Crystal	Symmetry	Case	Functional	Remark	Result
Rb2H2Te	C2/c, No. 15	+1.6% biaxial strain in the (100) plane	DD-RSH-CAM	-	theoretical smallest direct gap 5.083 eV
Mg-Ti-Cu-Zn compound MgTiCuZn	F-43m, No. 216	-	SevenNet-l3i5 (machine-learned potential)	-	volume 15.5 Å³ per atom
Be4SO7	F-43m, No. 216	-	DFT (PBEsol)	doubtful: two programs disagree under PBEsol	energy of formation -2.06 eV per atom
Ag4SiGeSe6	Cm, No. 8	-	HISS	-	volume 25.1 Å³ per atom